Crystal & Symmetry & Case & Functional & Result \\
\hline
La$_2$Rh$_3$Ge & R$\bar{3}$m & V$_{Ge}^{0}$ center, 24-atom supercell & PBEsol & DOS near E$_F$ (about ±0.4 eV) 0.489 states/eV per atom \\
AgCu$_5$Zn$_4$ & P4/mmm & Li$_{Ag}$ center, substituted fraction x = 1/4 & r2SCAN+D3(BJ)-ATM & DOS near E$_F$ (about ±0.4 eV) 0.252 states/eV per atom \\
La$_2$Ir$_4$RhGe$_3$ & P$\bar{4}$m2 & V$_{La}^{0}$ center, 30-atom supercell & SCAN+rVV10 & DOS near E$_F$ (about ±0.4 eV) 0.566 states/eV per atom \\
TiPt$_4$Se$_5$Te$_5$ & P3m1 & S$_{Te}$ center (site 2 of 5), substituted fraction x = 1/15 & MS0 & DOS near E$_F$ (about ±0.4 eV) 0.352 states/eV per atom; degree of spin polarisation around E$_F$ 8.45 %; total magnetic moment per cell 0.306 μB; maximum local spin moment 0.132 μB \\
TiIr$_2$Ga & P4/mmm & Sn$_{Ga}$ center, substituted fraction x = 1/8 & HSE06 & DOS near E$_F$ (about ±0.4 eV) 0.311 states/eV per atom \\
Zr$_2$TiNb$_3$N$_6$ & P3m1 & Ti$_{Nb}^{0}$ center (site 2 of 3), 48-atom supercell & optB86b-vdW & DOS near E$_F$ (about ±0.4 eV) 0.384 states/eV per atom \\
Pd$_9$Au$_2$Ag & P4/mmm & N$_{i}^{0}$ center, 24-atom supercell & PBEsol & DOS near E$_F$ (about ±0.4 eV) 1.064 states/eV per atom \\
Rh$_4$Co$_5$ & I4/mmm & Zn$_{Co}$ center (next to 8 Co and 4 Rh), substituted fraction x = 1/15 & r2SCAN & DOS near E$_F$ (about ±0.4 eV) 0.911 states/eV per atom; degree of spin polarisation around E$_F$ -45.33 %; total magnetic moment per cell 39.08 μB; maximum local spin moment 2.150 μB \\